First-principles data

An O atom (bonded to 3 In and 1 Zn; 3.53 Å from the defect) at an O vacancy (charge 0; the missing O was bonded to 1 Ga and 2 Zn; nearest metals Ga at 1.4 Å, Zn at 1.8 Å, Ga at 2.9 Å, Zn at 3.1 Å and Ga at 3.8 Å) in reduced-density amorphous InGaZnO$_{4}$ (ρ = 5.53 g cm⁻³) was studied in LAK on r2SCAN geometries (remark: such values missed their lab check; a learned potential made the glass), where its NQCC C_Q for ¹⁷O equals -2.13 MHz.